Computed values

Within HSE03, a sheet of HfPtS4 (+1% biaxial strain in its plane) is found to have an E_vac − E_VBM of 6.47 eV.
Within HSE03, a two-dimensional crystal of BiSbSeTe2 (remark: doubtful) is found to have an E_vac − E_VBM of 5.28 eV.
Within r²SCAN, a two-dimensional crystal of WSSe is found to have an E_vac − E_VBM of 5.53 eV.
Within GGA-PBEsol, a two-dimensional crystal of CdSn3O4 (in-plane uniaxial ε = -1%, ⊥ shortest lattice translation) (remark: doubtful) is found to have an E_vac − E_VBM of 4.50 eV.
Within RPBE, a sheet of SnGeSe2 (remark: doubtful) is found to have an E_vac − E_VBM of 4.87 eV.
Within r²SCAN, a two-dimensional crystal of GaSe is found to have an E_vac − E_VBM of 6.04 eV.
Within r²SCAN, a two-dimensional crystal of PtS2 is found to have an E_vac − E_VBM of 6.67 eV.
A two-dimensional crystal of NiPtO4 (+2% in-plane biaxial strain) was studied in r²SCAN, where its E_vac − E_VBM equals 7.65 eV.
A sheet of Sn3MgO4 was studied in PBE+D3(BJ) (remark: doubtful), where its E_vac − E_VBM equals 4.69 eV.
A two-dimensional crystal of Sb2Te3 (+1% in-plane biaxial strain) was studied in HSE06@PBE, where its E_vac − E_VBM equals 5.28 eV.
Within HSE, a two-dimensional crystal of H2ZnO2 (+1% in-plane biaxial strain) is found to have an E_vac − E_VBM of 5.08 eV.
Within SCAN, a sheet of PbBi2Se4 (+3% uniaxial strain in its plane, at right angles to a shortest lattice vector, other dimensions held) is found to have an E_vac − E_VBM of 6.14 eV.
A two-dimensional crystal of HfPt2SSe5 (uniaxial Δa/a0 = +2%, with a the shortest lattice vector) was studied in PW91 (remark: doubtful), where its E_vac − E_VBM equals 5.63 eV.
Within GGA-PBE, a two-dimensional crystal of SnSSe (in-plane uniaxial ε = +0.75%, ⊥ shortest lattice translation) is found to have an E_vac − E_VBM of 6.13 eV.
Within r²SCAN, a two-dimensional crystal of ordered Ga2Se1.5Te1.5 (remark: doubtful) is found to have an E_vac − E_VBM of 5.12 eV.
A two-dimensional crystal of Sb4S3SeTe2 (uniaxial Δa/a0 = +1%, with a the shortest lattice vector) was studied in PW91 (remark: doubtful), where its E_vac − E_VBM equals 5.25 eV.